Calculated properties

formula	symmetry	case	theory	result	observed
Ba2OsH6	Fm-3m	-	r2SCAN with the gap of HSE06, with independent particles	film's extinction coefficient k at 248 nm 0.33; film's refractive index n at 248 nm 2.64	-
TaMo2Si6	I4/mmm	(105) facet	r²SCAN	work function 4.79 eV	-
Fe2TiO5	C2/c	-	derived from displacements and Berry phases for the dielectric response (r2SCAN+U)	mean frequency of the polar vibrations 143 cm⁻¹	-
TiMoRe2	Fm-3m	wavelength: 633, thickness: 10	GGA-PBEsol	yellowness b* 0.0; chroma C* 1; share of sunlight that a flat surface absorbs 35 %; transmittance of daylight through a film 10 nm thick 15 %; width of the hyperbolic range of photon energy 0.00 eV; contrast of the reflectance between polarisations at 633 nm 0 points	-
Nd2Zr3O9	P-1	-	r²SCAN	electronic permittivity 4.61; lowest optical vibration at Γ 79 cm⁻¹; highest vibration at Γ, with the longitudinal shift 752 cm⁻¹; mean frequency of the polar vibrations 194 cm⁻¹	-
AlSiCN	P3m1	-	MPB, on r2SCAN with the gap of HSE06	shortest wavelength at which a waveguide's dispersion is anomalous 525 nm	-
PbPtS	P213	-	r²SCAN	shear modulus 54 GPa; Young's modulus 140 GPa	-
SnI3	R-3c	-	r2SCAN+rVV10	spin polarisation of the current, negative for the minority spin 0.00 %; root-mean-square Fermi velocity 1.92 10⁵ m/s; lowest plasma frequency of any direction 1.64 eV; resistivity times mean free path 35.5 10⁻¹⁶ Ω m²; resistivity times mean free path, along the best axis 33.0 10⁻¹⁶ Ω m²; resistivity times mean free path, along the worst axis 41.7 10⁻¹⁶ Ω m²	-
4H-AlN	-	-	Boltzmann equation in r2SCAN+rVV10	share of the lattice thermal conductivity that is tunnelling between modes at 300 K by the Boltzmann equation in r2SCAN 0.08 %; ratio of the best direction's lattice thermal conductivity to the worst's at 300 K by the Boltzmann equation in r2SCAN 1.27; lattice thermal conductivity in its worst direction at 300 K by the Boltzmann equation in r2SCAN 208.78 W/(m K); mean width of the phonons, as a share of their frequency, at 300 K by the Boltzmann equation in r2SCAN 0.18 %; mean lattice thermal conductivity at 300 K by the Boltzmann equation in r2SCAN 246.73 W/(m K); mean lattice thermal conductivity in r2SCAN with dispersion forces at 300 K in grains of 20 nm 31.8 W/(m K)	AlN (wurtzite, P63mc): thermal conductivity 2.5 W/(cm K) (single crystal, 300 K)
ZrSnO4	Pca21	-	r²SCAN	lattice thermal conductivity along a at 300 K by the Boltzmann equation in r2SCAN 7.90 W/(m K); lattice thermal conductivity along b at 300 K by the Boltzmann equation in r2SCAN 10.13 W/(m K); lattice thermal conductivity along c at 300 K by the Boltzmann equation in r2SCAN 10.30 W/(m K); free path beyond which half of the heat is carried at 300 K by the Boltzmann equation in r2SCAN 46.5 nm; mean lattice thermal conductivity with one isotope of each element at 300 K by the Boltzmann equation in r2SCAN 9.62 W/(m K); share of the heat-carrying phonons' scattering that is by four-phonon collisions at 300 K by the Boltzmann equation in r2SCAN 2.6 %	-
Ca4HfN4	P-1	-	HSE	theoretical least direct gap 2.28 eV	-
Sc3ZrN4	R-3m	-	r²SCAN	theoretical band gap 0.00 eV	-
Ba7Sr2Si12O15(CN2)6N8	P1	-	PBE0	volume 15.3 Å³ per atom	-
zinc-blende MgSe	F-43m	temperature: 300	Boltzmann equation in r2SCAN	mean lattice thermal conductivity in r2SCAN at 300 K 26.8 W/(m K); lattice thermal conductivity in its worst direction at 300 K by the Boltzmann equation in r2SCAN 26.83 W/(m K); ratio of the best direction's lattice thermal conductivity to the worst's at 300 K by the Boltzmann equation in r2SCAN 1.00; mean width of the phonons, as a share of their frequency, at 300 K by the Boltzmann equation in r2SCAN 0.74 %; share of the lattice thermal conductivity that is tunnelling between modes at 300 K by the Boltzmann equation in r2SCAN 0.65 %	-
HgCd2ZnSb4	Pc	-	HSE	volume 28.2 Å³ per atom	-
Na3Cu7O5	P-62c	-	r2SCAN+U	density 4.68 g/cm³	-